Calculated properties

r²SCAN+rVV10 run on LiTl3Cl6 (P21/c) finished: volume = 25.6 Å³/atom
r²SCAN, harmonic run on KScCl2F2 (P4/mmm) finished: lowest optical phonon at Γ (negative if imaginary) by r2SCAN = 68 cm⁻¹, highest phonon at Γ without the LO shift by r2SCAN = 467 cm⁻¹, lowest phonon among the waves that double the cell (negative if imaginary) by r2SCAN = -38 cm⁻¹, most imaginary phonon (negative, or 0 if there is none) by r2SCAN = -38 cm⁻¹, top of the phonon spectrum by r2SCAN = 609 cm⁻¹
RPBE run on ThRh2Ge2 (103) surface (I4/mmm) finished: adsorption energy of H by RPBE = -0.05 eV
r²SCAN+rVV10 run on CuBr (copper(I) bromide) (P63/mmc), (0001) surface finished: semilocal electron affinity = 4.62 eV, semilocal ionisation energy = 5.46 eV